First-principles data

PBEsol run on MnAg2 (C2/m) finished: min. Ag–1NN distance = 2.774 Å, maximum distance from Ag to its first-shell neighbors = 2.902 Å